According to TASK, a (010) film of Ga$_3$PAs$_2$ (about 10 Å thick ({10-10} on the underlying hexagonal axes), with Sb for the outermost As) has an electron affinity of 3.3 eV.
According to HSE12, a (010)-oriented surface of Zn$_2$Mg$_2$S$_3$Te [Cm] (10.0 Å film) has an electron affinity of 2.9 eV.
According to r2SCAN, a neutral Al-on-Ga antisite in a sheet of GaAlSe3 (60-atom cell) has an electron affinity of 3.9 eV.
At the LDA level, a (010)-oriented surface of ordered Mg$_{0.5}$Cd$_{0.5}$S [Cm] (6.1 Å film) shows an electron affinity of 3.6 eV.
According to HSE12s, a (11$\bar{2}$0)-oriented surface of TiWSi$_2$C$_4$ [P3m1] (6.3 Å film) has an electron affinity of 4.0 eV.
According to HSEsol, a (0001) film of Ge$_3$N$_4$ (about 8 Å thick, with P for the outermost N) has an electron affinity of 4.5 eV.
At the r2SCAN-L level, a sheet of Sn$_2$CaBr$_6$ [C2/m] (1 layer) shows an electron affinity of 3.8 eV.
At the r2SCAN+rVV10 level, a (010)-oriented surface of SnPbCa$_2$O$_6$ [P2$_1$/c] (5.8 Å film) shows an electron affinity of 4.3 eV.